Computed values

With optB88-vdW//r²SCAN+rVV10, we obtain for the reaction MoO2(acac)2 → C10H13MoO6* + H* (by C-H scission, on the surface's metal atoms; MoO2(acac)2 = bis(acetylacetonato)dioxomolybdenum) on clean c-TaN(100), distorted (1.54 nm² cell) (remark: r2SCAN+rVV10 missed its lab check on barriers; crowded by its periodic images; its electronic state is in doubt; other bonds change too; the ideal slab's distortion is peculiar to this cell) a highest barrier measured from an on-path minimum of 0.65 eV.